Computed values

crystal  space group  case  method  remark  result  measured
Ag2CdPb  Fm-3m, No. 225  with the lattice vectors of Li2CdPb  PET-OMat-S (machine-learned potential)  -  elastic stiffness c11 86.82 GPa; elastic stiffness c12 91.68 GPa; elastic stiffness c44 21.10 GPa  -
LiAu2  P-3m1, No. 164  -  PBEsol  -  Debye characteristic temperature from elastic data 191.0 K  -
Zn2HfSnO6  R3  -  PBE  -  electron effective mass 0.28 mₑ  -
ordered Sn0.5Si0.5O2  Cmmm, No. 65  -2% biaxial strain parallel to (001)  r2SCAN  without LO-TO splitting  highest-frequency Γ mode without LO–TO splitting 901 1/cm  -
Zn3PSb  Pmm2, No. 25  -  PBEsol  -  largest Sb–ligand distance in the first coordination shell 2.720 Å  -
Ta3TiVC5  I4mm  +2.25% uniaxial strain along [001]  AM05  -  near-Fermi-level density of states (DOS, window half-width ≈ 0.2 eV) 0.417 states/eV per atom  -
alpha-quartz silica  -  -  optB88-vdW  -  electron effective mass 0.50 mₑ  SiO2 (amorphous): electron mass = 0.5 m_e (film, tunnelling effective mass, thermally grown thin oxide, Fowler-Nordheim tunnelling)
Pt2Co3Ge2Si3  P3m1, No. 156  -  PBEsol  -  density ρ 8.908 g/cm^3; nearest-neighbor distance averaged over all atoms 2.353 Å; lattice constant a 3.587 Å; unit-cell edge length c 13.32 Å; mean radius of the first coordination shell around the cobalt site 2.447 Å  -